cubic LiScPtSi (F-43m); r2SCAN; electron effective mass for density of states calculations 7.2 m0; effective conduction band density of states (300 K) 4.9e+20 cm^-3; energy distance from the lowest conduction band to the next 0.57 eV; hole mass 0.36 m0; hole DOS mass m_dh 2.2 m0; effective density of states in the valence band at 300 K 8.3e+19 cm^-3
Zr8Pd3Au (P4/mmm); r2SCAN (remark: metallic, and in good metals electrons carry most of the heat); bulk-to-shear modulus ratio 2.62; longitudinal sound velocity 4.79 km/s; transverse sound velocity 2.41 km/s; Debye sound velocity v_D 2.70 km/s; Debye characteristic temperature 295 K; minimal lattice thermal conductivity (k_min) 0.72 W/(m·K)
monoclinic Rb2HgMnBr6 (C2/m); r²SCAN+U+rVV10; absolute value of the spin moment μ_S at the Mn site (SOC included) 4.51 μ_B
TaMnP (P-62m); r2SCAN; site-averaged Mn spin moment (incl. induced contributions) 2.26 μ_B
SrAgZn2 (Pmn21); r2SCAN; hyperbolic bandwidth 0.00 eV; mean imaginary part of the interband dielectric function from 800 to 2500 nm 36
hexagonal AuSc3N2 (P63/mmc); r2SCAN; Au magnetic moment 0.04 μ_B
tetragonal PbHg2CdF8 (I-4m2); r2SCAN; calculated smallest valence-to-conduction band separation at the same k-point 3.23 eV; calculated band gap with SOC 2.43 eV
rhombohedral BaAl2Sb2O7 (R32); r2SCAN; modulus of the aluminum nuclear quadrupole coupling e²Qq/h 2.30 MHz; position of the highest-frequency peak in the aluminum NQR spectrum 0.690 MHz; electric field gradient V_zz at Sb -34.5 ×10²¹ V/m²; η_Q(Sb) 0.00; modulus of the antimony nuclear quadrupole coupling e²Qq/h 453 MHz; position of the highest-frequency peak in the antimony NQR spectrum 136 MHz
CaSc3Zr2N6 (C2/m); r2SCAN; Im ε_inter at ħω = 3 eV 5.6; Im ε_inter at ħω = 5 eV 6.0
orthorhombic AlVO3 (Pnma); r²SCAN+U; n(Al 3p) per atom summed over filled states 0.7; barycentre of the filled part of the Al 3p band referenced to the valence band edge E_v -5.77 eV; n(V 3d) per atom summed over filled states 3.1; barycentre of the filled part of the V 3d band referenced to the valence band edge E_v -2.09 eV; n(O 2p) per atom summed over filled states 5.1; barycentre of the filled part of the O 2p band referenced to the valence band edge E_v -4.33 eV
triclinic C13H16FN5O2S2 (P-1); r²SCAN+rVV10; electron mass 13° off the [01−1] direction 11 m0; electron mass 10° off the [111] direction 22 m0; electron mass 7° off the a-axis 27 m0
Nb14AlSn (P4/mmm); r2SCAN; shortest Nb–Nb distance 2.80 Å; first-neighbor distance r(Nb–Al) 2.88 Å; first-neighbor distance r(Nb–Sn) 2.93 Å
KAuUSe3 (Cmcm); r²SCAN+rVV10; total magnetic moment per atom 0.33 μB/atom
half-Heusler LiCdAs (F-43m); r2SCAN; energy separation between the two highest valence bands 0.00 eV
Rh4Ga3Sn (I4/mmm); r2SCAN; formation energy per atom -0.60 eV atom⁻¹
monoclinic Nb2V4Au3C3 (C2/c); r2SCAN; calculated band gap with SOC 0.00 eV
Y8CP3Se3 (R-3m); r2SCAN; average Bader charge of Y 1.68 e; average Bader charge of C -2.36 e; average Bader charge of P -2.11 e; average Bader charge of Se -1.58 e
monoclinic Y2CoSn2 (C2/m); r2SCAN; plasma energy 1.76 eV; √⟨v_F²⟩ 2.58 ×10⁵ m/s; resistivity–mean free path product (ρλ) 43.7 ×10⁻¹⁶ Ω m²; lowest Drude plasma frequency 1.53 eV; ħω_p (max) 2.08 eV; ρ × λ (best axis) 31.9 ×10⁻¹⁶ Ω m²
monoclinic Ag2Zn3Ga3 (C2/m); r2SCAN; n(Ag 4d) per atom summed over filled states 9.8; mean energy of the filled silver 4d states measured from the Fermi level -5.64 eV; n(Zn 3d) per atom summed over filled states 10; mean energy of the filled zinc 3d states measured from the Fermi level -7.94 eV; n(Ga 4s) per atom summed over filled states 1.4; mean energy of the filled gallium 4s states measured from the Fermi level -6.53 eV
Sr2Au3Ga4Sn (P-4m2); r2SCAN; elastic modulus c11 107 GPa; elastic modulus c12 40.6 GPa; elastic modulus c13 61.4 GPa; elastic modulus c33 107 GPa; elastic modulus c66 20.4 GPa
tetragonal YRuCuSi2 (I-4m2); r2SCAN; R(450 nm) 41 %; R(550 nm) 50 %; R(633 nm) 52 %; R(650 nm) 52 %
cubic (NH4)2SnCl6 (Fm-3m); r²SCAN with spin–orbit coupling; valence-band split-off energy 0.069 eV; spin splitting ΔE_VB 0.00 meV; spin-splitting parameter α of the valence band 0.00 eV Å; spin-splitting energy ΔE (CB) 0.00 meV; spin-splitting coefficient α_CB 0.00 eV Å
orthorhombic Ta4SiTe4 (Pbam); r²SCAN+rVV10; spectral position of the reflectivity minimum 450 nm; R_min at the reflectivity dip 35 %
tetragonal Ba3Y2F12 (P4/mbm); r2SCAN; electron effective mass m* 1.20 m0
monoclinic Gd2Si2O7 (P21/c); r2SCAN; n(Gd 5d) per atom summed over filled states 1.1; barycentre of the filled part of the Gd 5d band referenced to the valence band edge E_v -2.69 eV; n(Gd 4f) per atom summed over filled states 7.1; barycentre of the filled part of the Gd 4f band referenced to the valence band edge E_v -1.99 eV; n(Si 3p) per atom summed over filled states 0.9; barycentre of the filled part of the Si 3p band referenced to the valence band edge E_v -3.86 eV
tetragonal Nb2RhIr9 (P4/mmm); r2SCAN; Im ε_inter at ħω = 0.5 eV 143; Im ε_inter at ħω = 0.75 eV 72; Im ε_inter at ħω = 1 eV 54; Im ε_inter at ħω = 1.25 eV 45; Im ε_inter at ħω = 1.5 eV 42; Im ε_inter at ħω = 2 eV 44
hexagonal HfBe5 (P6/mmm); r2SCAN; average Bader charge of Hf 1.36 e; average Bader charge of Be -0.27 e
monoclinic SrCuVTe3 (P21/m); r²SCAN+rVV10; strontium 4d density of states at the Fermi energy per eV per strontium atom 0.075; copper 3d density of states at the Fermi energy per eV per copper atom 0.18; vanadium 3d density of states at the Fermi energy per eV per vanadium atom 1.57; tellurium 5s density of states at the Fermi energy per eV per tellurium atom 0.005; tellurium 5p density of states at the Fermi energy per eV per tellurium atom 0.30
monoclinic Tm3U2O10 (C2/m); r²SCAN+U; electron effective mass for density of states calculations 3.4 m0; effective conduction band density of states (300 K) 1.6e+20 cm^-3; spacing of the two lowest conduction bands in the spin channel of the CBM 0.54 eV; separation between E_c↑ and E_c↓ 0.93 eV; hole mass 8.7 m0; hole DOS mass m_dh 12 m0
CoPd9Cu2 (P4/mmm); r²SCAN with spin–orbit coupling; magneto-crystalline anisotropy energy density K_MCA 0.38 MJ/m³; MCA energy 0.40 meV per magnetic atom; anisotropy field B_a 3.3 T; magnetic hardness parameter κ 2.39; theoretical maximum energy product 16 kJ/m³; net spin magnetization 0.29 T
Ba3GeO5 (P-43m); r2SCAN; bulk-to-shear modulus ratio 3.07; longitudinal sound velocity 4.51 km/s; transverse sound velocity 2.15 km/s; Debye sound velocity v_D 2.42 km/s; Debye characteristic temperature 269 K; minimal lattice thermal conductivity (k_min) 0.68 W/(m·K)
tetragonal Rb2MnI2Br4 (I4/mmm); r²SCAN+U+rVV10; total magnetic moment per atom 0.34 μB/atom